First-principles data

Q: What does r2SCAN meta-GGA give for K interstitial in hydrogenated amorphous silicon carbonitride (a-SiCN:H, 21 at.% H) (charge state +1, averaged over cells) (remark: the glass is a bond-switching model)?
A: The Bader atomic charge of K at the TS of the hop is 0.80 e, the total spin magnetic moment at the top of the migration barrier is 0 μB, the nearest-neighbour distance of K at the migration saddle point is 2.06 Å and the strain energy of the glass at the transition state of migration is 0.94 eV.

Task: estimate the scalar-relativistic r2SCAN result for a two-atom system of uncharged P and Kr in free space (lowest-lying electronic state obtained).
Answer: highest occupied one-electron energy level at an internuclear separation of 0.5 Å -2.47 eV, highest occupied one-electron energy level at an internuclear separation of 0.6 Å -3.68 eV, highest occupied one-electron energy level at an internuclear separation of 0.7 Å -3.53 eV, highest occupied one-electron energy level at an internuclear separation of 0.8 Å -3.57 eV, highest occupied one-electron energy level at an internuclear separation of 0.9 Å -2.63 eV and highest occupied one-electron energy level at an internuclear separation of 1 Å -2.90 eV

Task: estimate the optB88-vdW//r2SCAN+rVV10 result for bis(ethylcyclopentadienyl)ruthenium adsorbed on a full inhibitor layer of iodoethane (bound by EtI → C2H4* + I* + ½ H2; 2.5 per nm²) on bare Ru(0001) (1.57 nm² cell) (remark: not checked against measurements).
Answer: adsorption energy of the intact molecule, negative when bound -1.05 eV

Task: estimate the rev-vdW-DF2 result for (CH3)3CN adsorbed on N-terminated ε-TaN(10-11).
Answer: nearest surface Ta distance from adsorbate N 2.10 Å, longest intra-adsorbate C-C bond length 1.54 Å and r(C–N) within the adsorbate 1.49 Å

Task: estimate the HSE06-D3(BJ)//r2SCAN+rVV10 result for the etch step HF(g) → F (on 2 Sr) + H (on 1 O) (HF splitting its H-F bond, starting over Sr and O) on adsorbate-free, SrO-terminated (001) slab of tetragonal SrTiO₃ (periodic surface cell, 1.21 nm² in area) (remark: not checked against measurements).
Answer: E(product) − E(separated reactants) -2.26 eV

Task: estimate the r2SCAN on HSE06 geometries result for a nearest-neighbor Hᵢ–Oᵢ pair in monoclinic hafnium dioxide (charge 0, spin 1/2, about C1 symmetry, nucleus: H with 1 O at 0.97 Å and 1 Hf at 2.52 Å, part of the defect, 2.28 Å from the atom with the most spin) (remark: this charge is never the stable one).
Answer: A_iso(¹H) -19.2 MHz, axial component b of the ¹H hyperfine tensor (with A∥ = a + 2b) 14.0 MHz and N↑ − N↓ in the atom's Voronoi cell 0.003 electrons

Q: What does ωB97M-V//ωB97X-D3(BJ) give for dissociative electron capture by gaseous SnH₂I to give SnHI⁻ and atomic hydrogen (remark: not checked against measurements)?
A: The thermodynamic threshold (T = 0 K) is 0.04 eV.

Task: estimate the transition-state theory on r2SCAN+rVV10 result for the reaction [C2H3O2]* + WF6 → F* + [C2H3O2]WF5* at a full inhibitor layer of acetic acid (bound by AcOH + OH* → C2H3O2* + H2O; 5.4 per nm²) on a-Al₂O₃ (7.2 OH/nm²) (1.11 nm² supercell, gas pressure 10 Pa) (remark: not checked against measurements; an unconfirmed saddle; one patch of a glass that a learned potential made; other bonds change too; the product can fall back, so it assumes a further step that takes 1 s; the reference layer relaxed to a lower form; the slab has a lower form; with estimated vibrations).
Answer: log10 of the net turnover frequency in s⁻¹ at 250 °C, neglecting competing reactions -14.5, log10 of the net turnover frequency in s⁻¹ at 400 °C, neglecting competing reactions -14.2 and log10 of the net turnover frequency in s⁻¹ at 550 °C, neglecting competing reactions -14.0

Q: What does r2SCAN+rVV10 give for one Rh atom adsorbed on (2×1)-O/W(110) with 1/2 ML O at 3-fold hollow sites (remark: this method missed its lab check on metal adatoms; one such structure, met by chance)?
A: The ΔE_ads relative to the free atom, after incorporation into or rearrangement of the surface is -5.444 eV.

Q: What does optB88-vdW//rev-vdW-DF2 give for scandium monosilicide(021) (Cmcm) (outer planes as cut: Sc/Si/Si/Sc at depths of 0.0/1.1/1.6/2.8 Å, axes: 4.0 × 9.9 × 3.7 Å) (remark: not checked against measurements)?
A: The surface energy σ is 2.0 J m⁻².

Task: estimate the r2SCAN meta-GGA result for an O atom (bonded to 2 In and 1 Zn; 3.06 Å from the defect) at an O vacancy (charge +2; the missing O was bonded to 1 In, 1 Ga and 1 Zn; nearest metals Ga at 2.2 Å, In at 2.3 Å, Zn at 2.3 Å, Zn at 2.7 Å and Zn at 3.2 Å) in amorphous phase of InGaZnO₄ (3 K/ps quench) (remark: not checked against measurements; a learned potential made the glass; without the cell's charged background, about 0.2 eV higher per unit of positive charge; with the core hole its sign may differ).
Answer: O 1s binding energy shift in the initial-state approximation, relative to the O mean in the pristine film -0.17 eV and initial-state O 1s core-level shift (CLS) from the same atom's binding energy in the pristine structure 0.31 eV

Task: estimate the RPBE//rev-vdW-DF2 result for the reaction Al(C2H5)2(acac)* → Al(C2H5)(acac)* + C2H5* on Al/Ni-terminated NiAl(110) (acac: acetylacetonate).
Answer: E_TS − E(gas-phase reactant) 2.35 eV